First-principles data

crystal; case; method; remark; result
bilayer of ZrSSe (Se-Zr-S from the bottom) on ZrSSe (S-Zr-Se from the bottom) in AbC CaB stacking; sites lettered from the bottom, anions in capitals; rev-vdW-DF2; "not checked against measurements; sensitive to the choice of valence shells"; "ΔE relative to AbC AbC stacking 91.73 meV per unit cell; interlayer spacing d (between the facing atomic planes) 3.603 Å"
PtSSe(S-Pt-Se)/SnS2, halfway between AbC AbC and AbC BcA, PtSSe on top and its atoms listed from the bottom; sites lettered from the bottom, anions in capitals, strained to a common lattice; rev-vdW-DF2; "not checked against measurements; sensitive to the choice of valence shells"; "ΔE relative to AbC AbC stacking 30.38 meV per unit cell; interlayer spacing d (between the facing atomic planes) 2.951 Å"
parallel bilayer of CdI2-type ZnCl2 on HfS2 in AbC CaB stacking; sites lettered from the bottom, anions in capitals, strained to a common lattice; HSE06-D3(BJ) on r2SCAN+rVV10 geometries; "not checked against measurements; sensitive to the layer spacing, which this method didn't relax"; ΔE relative to AbC AbC stacking 77.28 meV per unit cell